First-principles data

[HSE06] monoclinic Sr₂ZnNBi (0 1 0) [P2₁/m], 4.2 Å film: computed E_gap = 0.85 eV
[PET-OMat-S (machine-learned potential)] wurtzite-derived orthorhombic zinc tin nitride [Pna2₁]: V/N = 13.9 A^3/atom
[r2SCAN+SOC] triclinic SnHgS₂ (0 0 1) [P1̄], 9.2 Å film: CBM depth below vacuum = 5.88 eV
[PBEsol] tetragonal NaLi₅Te₂F₂ [I4/mmm] (remark: doubtful): hole conductivity effective mass (directional harmonic mean) = 0.345 m₀